Crystal	Symmetry	System	Functional	Remark	Result
3C-SiC	#216	$\mathrm{H_{i}}$-$\mathrm{P_{Si}}$ pair, 3C polytype, charge 0, C3v symmetry, atom: the defect's P, with 1 H and 4 C as neighbours	r2SCAN	the defect has a further local mode, which wasn't calculated	on-site force constant (stiffest axis, with all other atoms held) 31.4 eV/Å²; on-site force constant (middle axis, with all other atoms held) 31.2 eV/Å²; on-site force constant (softest axis, with all other atoms held) 17.4 eV/Å²
Ge	-	$\mathrm{O_{i}}$-$\mathrm{Si_{Ge}}$ pair, at the measured lattice, charge 0, Cs symmetry, atom: the defect's Si, with 1 O and 3 Ge as neighbours	r2SCAN	-	on-site force constant (stiffest axis, with all other atoms held) 35.5 eV/Å²; on-site force constant (middle axis, with all other atoms held) 14.8 eV/Å²; on-site force constant (softest axis, with all other atoms held) 13.9 eV/Å²
AlN	-	$\mathrm{N_{i}}$-$\mathrm{Si_{Al}}$ pair, charge 0, Cs symmetry, atom: the defect's N, with 1 N, 1 Si and 3 Al as neighbours	r2SCAN	-	on-site force constant (stiffest axis, with all other atoms held) 54.6 eV/Å²; on-site force constant (middle axis, with all other atoms held) 23.2 eV/Å²; on-site force constant (softest axis, with all other atoms held) 5.49 eV/Å²
HfO$_{2}$	#29	$\mathrm{La_{Hf}}$-$\mathrm{C_{O}}$ pair, charge +1, at a 4-fold site of O, C1 symmetry, atom: the defect's C, with 2 O, 3 Hf and 1 La as neighbours	r2SCAN	-	on-site force constant (stiffest axis, with all other atoms held) 27.2 eV/Å²; on-site force constant (middle axis, with all other atoms held) 19.5 eV/Å²; on-site force constant (softest axis, with all other atoms held) 12.0 eV/Å²
cubic Y2O3	Ia-3	Al on Y's site next to F on O's site, charge 0, C1 symmetry, atom: the defect's F, with 3 Y and 1 O as neighbours	r2SCAN	-	on-site force constant (stiffest axis, with all other atoms held) 11.0 eV/Å²; on-site force constant (middle axis, with all other atoms held) 5.20 eV/Å²; on-site force constant (softest axis, with all other atoms held) 2.94 eV/Å²
rhombohedral perovskite AlLaO$_{3}$	-	$\mathrm{H_{i}}$-$\mathrm{H_{i}}$ pair, charge 0, Ci symmetry, atom: the other of the defect's two H, with 1 H and 2 La as neighbours	r2SCAN	-	on-site force constant (stiffest axis, with all other atoms held) 30.0 eV/Å²; on-site force constant (middle axis, with all other atoms held) 9.44 eV/Å²; on-site force constant (softest axis, with all other atoms held) 2.59 eV/Å²; harmonic zero-point energy with H less that with D 84 meV
GaAs	-	$\mathrm{C_{As}}$-$\mathrm{As_{Ga}}$ pair, charge +1, C3v symmetry, atom: the defect's C, with 1 As and 3 Ga as neighbours	r2SCAN	-	on-site force constant (stiffest axis, with all other atoms held) 11.2 eV/Å²; on-site force constant (middle axis, with all other atoms held) 11.2 eV/Å²; on-site force constant (softest axis, with all other atoms held) 10.2 eV/Å²
MgO	Fm-3m	Ti on Mg's site next to interstitial H, charge +1, C3v symmetry, atom: the defect's H, with 1 Ti, 3 Mg and 3 O as neighbours	r2SCAN	-	on-site force constant (stiffest axis, with all other atoms held) 16.4 eV/Å²; on-site force constant (middle axis, with all other atoms held) 7.84 eV/Å²; on-site force constant (softest axis, with all other atoms held) 7.82 eV/Å²; harmonic zero-point energy with H less that with D 90 meV